Computed values

| compound | system | method | remark | result |
|---|---|---|---|---|
| non-crystalline In–Ga–Zn oxide with [In]:[Ga]:[Zn] = 4:1:1 | O atom (bonded to 2 Ga and 1 Zn; 3.21 Å from the defect) at interstitial H (charge +1; as a hydroxyl; nearest metals Zn at 2.5 Å, In at 2.6 Å, Ga at 2.6 Å, In at 2.7 Å and In at 3.0 Å) | r²SCAN | such values missed their lab check; a learned potential made the glass | electric quadrupole coupling constant C_Q of the O-17 nucleus 4.14 MHz; EFG asymmetry parameter η 0.41 |
| amorphous Ga2O3 | O atom (neighbours Ga at 1.90 Å (which has 4 O), Ga at 1.93 Å (4 O), Ga at 1.99 Å (4 O); 2.31 Å from the defect) at an O vacancy holding one H (charge +1; as H on metal; the missing O was bonded to 3 Ga; nearest metals Ga at 1.7 Å, Ga at 2.0 Å, Ga at 2.0 Å, Ga at 2.9 Å and Ga at 3.1 Å) | r²SCAN | such values missed their lab check; a learned potential made the glass; the sign means little, as η is near 1 | electric quadrupole coupling constant C_Q of the O-17 nucleus 4.26 MHz; EFG asymmetry parameter η 0.98 |
| low-density amorphous structure of InGaZnO4 at 4.75 grams per cubic centimetre | O atom (bonded to 3 In and 1 Zn; 2.86 Å from the defect) at an O vacancy holding one H (charge -1; as H on metal; the missing O was bonded to 2 In and 1 Ga; nearest metals Ga at 1.7 Å, In at 2.6 Å, Ga at 3.2 Å, Zn at 3.3 Å and In at 3.5 Å) | LAK on r2SCAN geometries | such values missed their lab check; a learned potential made the glass; it may ionize in a larger cell; metals trap two of the electrons, and in HSE06 such forms are almost never as stable as charge +1 | electric quadrupole coupling constant C_Q of the O-17 nucleus 2.19 MHz |
| non-crystalline In–Ga–Zn oxide with [In]:[Ga]:[Zn] = 1:1:4 | O atom (bonded to 1 Ga and 2 Zn at 1.82 to 1.92 Å), quenched structure 4, no defects | r2SCAN with semicore states | such values missed their lab check; a learned potential made the glass | electric quadrupole coupling constant C_Q of the O-17 nucleus 5.24 MHz |
| non-crystalline In–Ga–Zn oxide with [In]:[Ga]:[Zn] = 1:1:2 | O atom (bonded to 2 In and 2 Zn; 3.20 Å from the defect) at an O vacancy holding one H (charge +1; as H on metal; the missing O was bonded to 2 In and 2 Zn; nearest metals In at 1.9 Å, Zn at 2.5 Å, In at 2.6 Å, Zn at 3.0 Å and Zn at 3.4 Å) | LAK on r2SCAN geometries | such values missed their lab check; a learned potential made the glass | electric quadrupole coupling constant C_Q of the O-17 nucleus -0.78 MHz |
| amorphous In-Ga-Zn oxide (In:Ga:Zn = 4:2:3) | O atom (bonded to 2 In and 1 Ga at 1.86 to 2.10 Å), defect-free, quenched sample 3 | r2SCAN with semicore states | such values missed their lab check; a learned potential made the glass | electric quadrupole coupling constant C_Q of the O-17 nucleus 6.32 MHz |
| non-crystalline In–Ga–Zn oxide with [In]:[Ga]:[Zn] = 5:1:6 | O atom (bonded to 2 In and 1 Ga; 3.36 Å from the defect) at interstitial H (charge +1; as a hydroxyl; nearest metals Zn at 2.5 Å, Zn at 2.6 Å, In at 2.6 Å, In at 2.6 Å and In at 2.8 Å) | LAK on r2SCAN geometries | such values missed their lab check; a learned potential made the glass | electric quadrupole coupling constant C_Q of the O-17 nucleus 4.71 MHz |
| non-crystalline In–Ga–Zn oxide with [In]:[Ga]:[Zn] = 3:2:1 | O atom (bonded to 1 In, 2 Ga and 1 Zn; to 1 In and 2 Ga without the defect; 2.98 Å from the defect) at an O vacancy holding one H (charge +1; as H on metal; the missing O was bonded to 2 In and 1 Zn; nearest metals In at 1.9 Å, Zn at 2.3 Å, In at 2.6 Å, Ga at 2.9 Å and Ga at 3.3 Å) | LAK on r2SCAN geometries | such values missed their lab check; a learned potential made the glass; includes a lasting rearrangement of the glass | electric quadrupole coupling constant C_Q of the O-17 nucleus 2.14 MHz |
| a-InZnO (In:Zn = 1:1) | O atom (bonded to 2 In and 2 Zn; 3.70 Å from the defect) at interstitial H (charge +1; as a hydroxyl; nearest metals Zn at 2.4 Å, In at 2.5 Å, Zn at 2.6 Å, In at 2.7 Å and Zn at 2.7 Å) | LAK on r2SCAN geometries | such values missed their lab check; a learned potential made the glass; includes a lasting rearrangement of the glass | electric quadrupole coupling constant C_Q of the O-17 nucleus -1.50 MHz |
| non-crystalline In–Ga–Zn oxide with [In]:[Ga]:[Zn] = 1:3:2 | O atom (bonded to 2 In and 2 Ga; 3.56 Å from the defect) at an O vacancy holding one H (charge +1; as H on metal; the missing O was bonded to 2 In, 1 Ga and 1 Zn; nearest metals In at 2.1 Å, In at 2.2 Å, Ga at 2.2 Å, Zn at 2.6 Å and Zn at 3.6 Å) | r²SCAN | such values missed their lab check; a learned potential made the glass | electric quadrupole coupling constant C_Q of the O-17 nucleus 2.82 MHz; EFG asymmetry parameter η 0.30 |
| a-InZnO (In:Zn = 2:1) | O atom (bonded to 4 In; 2.88 Å from the defect) at an O vacancy (charge 0; the missing O was bonded to 3 In; nearest metals In at 1.7 Å, In at 1.8 Å, In at 2.8 Å, In at 3.3 Å and In at 3.7 Å) | HSE06 on r2SCAN geometries | such values missed their lab check; a learned potential made the glass | electric quadrupole coupling constant C_Q of the O-17 nucleus -1.25 MHz |
| non-crystalline In–Ga–Zn oxide with [In]:[Ga]:[Zn] = 2:2:1 | O atom (bonded to 4 In; 3.50 Å from the defect) at interstitial H (charge -1; as a hydroxyl; nearest metals Zn at 2.4 Å, In at 2.7 Å, In at 2.8 Å, Ga at 2.9 Å and In at 3.1 Å) | LAK on r2SCAN geometries | such values missed their lab check; a learned potential made the glass; metals trap two of the electrons, and in HSE06 such forms are almost never as stable as charge +1 | electric quadrupole coupling constant C_Q of the O-17 nucleus -1.59 MHz |
| amorphous In-Zn oxide (In:Zn = 1:5) | O atom (bonded to 2 In and 2 Zn at 1.99 to 2.27 Å), defect-free, quenched sample 2 | r²SCAN | such values missed their lab check; a learned potential made the glass | electric quadrupole coupling constant C_Q of the O-17 nucleus 2.27 MHz; EFG asymmetry parameter η 0.56 |
| amorphous In-Ga-Zn oxide (In:Ga:Zn = 1:4:1) | O atom (bonded to 2 Ga and 1 Zn; 3.27 Å from the defect) at interstitial H (charge -1; as a hydroxyl; nearest metals Ga at 2.4 Å, Ga at 2.4 Å, Ga at 2.5 Å, In at 2.7 Å and In at 2.9 Å) | HSE06 on r2SCAN geometries | such values missed their lab check; a learned potential made the glass; metals trap two of the electrons, and in HSE06 such forms are almost never as stable as charge +1; includes a lasting rearrangement of the glass | electric quadrupole coupling constant C_Q of the O-17 nucleus 5.29 MHz |
| a-InZnO (In:Zn = 1:2) | O atom (bonded to 2 In and 1 Zn; 3.63 Å from the defect) at an O vacancy (charge 0; the missing O was bonded to 2 In and 2 Zn; nearest metals Zn at 1.7 Å, In at 1.8 Å, In at 2.1 Å, Zn at 2.9 Å and Zn at 3.5 Å) | r²SCAN | such values missed their lab check; a learned potential made the glass; it may ionize in a larger cell | electric quadrupole coupling constant C_Q of the O-17 nucleus 3.48 MHz; EFG asymmetry parameter η 0.18 |
| In2O3 in the amorphous phase | O atom (bonded to 4 In; 2.70 Å from the defect) at interstitial H (charge -1; as H on metal; nearest metals In at 1.8 Å, In at 2.2 Å, In at 2.8 Å, In at 3.4 Å and In at 3.5 Å) | HSE06 on r2SCAN geometries | such values missed their lab check; a learned potential made the glass; usually not the lowest form at this charge | electric quadrupole coupling constant C_Q of the O-17 nucleus -2.29 MHz |